abstraction reaction BCl₃ + H → BCl₂ + HCl in the gas phase by collision-limit rate theory on PBE0-D3(BJ)//ωB97X-D3(BJ) (remark: no saddle was found, and the real rate may be far lower) -> log10 k∞ at 100 °C (upper limit, k∞ in cm³ molecule⁻¹ s⁻¹) -16.0, log10 k∞ at 200 °C (upper limit, k∞ in cm³ molecule⁻¹ s⁻¹) -14.0, log10 k∞ at 300 °C (upper limit, k∞ in cm³ molecule⁻¹ s⁻¹) -12.7, log10 k∞ at 400 °C (upper limit, k∞ in cm³ molecule⁻¹ s⁻¹) -11.8